Computed values

AlAs in F-43m, cubic, under a constant hydrostatic pressure of 4 GPa, in shear on (111) along [11-2], other stresses relaxed, stress and strain counted from the hydrostatic state by r2SCAN meta-GGA -> strain perpendicular to the slip plane at a shear strain of 21% -0.4 %, strain perpendicular to the slip plane at a shear strain of 24.5% -0.7 %, strain perpendicular to the slip plane at a shear strain of 28% -1.0 %, strain perpendicular to the slip plane at a shear strain of 31.5% -1.4 %, strain perpendicular to the slip plane at a shear strain of 35% -1.8 %, strain perpendicular to the slip plane at a shear strain of 38.5% -2.3 %
CoSn in P6/mmm, CoSn-type structure, in shear on (0001) along [-12-10], other stresses relaxed by r2SCAN meta-GGA (remark: run without spin, though a magnetic state lies lower at the highest stress) -> strain perpendicular to the slip plane at a shear strain of 21% 3.2 %, strain perpendicular to the slip plane at a shear strain of 24.5% 4.1 %, strain perpendicular to the slip plane at a shear strain of 28% 5.1 %, strain perpendicular to the slip plane at a shear strain of 31.5% 6.1 %, strain perpendicular to the slip plane at a shear strain of 35% 7.1 %
CaO in Fm-3m, in shear on (111) along [11-2], other stresses relaxed by r2SCAN meta-GGA (remark: past the first instability in r2SCAN) -> strain perpendicular to the slip plane at a shear strain of 42% 11.7 %, strain perpendicular to the slip plane at a shear strain of 45.5% 13.2 %, strain perpendicular to the slip plane at a shear strain of 49% 14.6 %, strain perpendicular to the slip plane at a shear strain of 52.5% 16.0 %
NbN in Fm-3m, cubic, under a constant hydrostatic pressure of 4 GPa, in shear on (110) along [1-10], other stresses relaxed, stress and strain counted from the hydrostatic state by r2SCAN meta-GGA (remark: in r2SCAN the structure is unstable, or nearly so, even before it's strained) -> strain perpendicular to the slip plane at a shear strain of 1.4% 0.0 %, strain perpendicular to the slip plane at a shear strain of 3.5% 0.3 %, strain perpendicular to the slip plane at a shear strain of 7% 1.3 %, strain perpendicular to the slip plane at a shear strain of 10.5% 2.8 %, strain perpendicular to the slip plane at a shear strain of 14% 4.8 %, strain perpendicular to the slip plane at a shear strain of 17.5% 7.5 %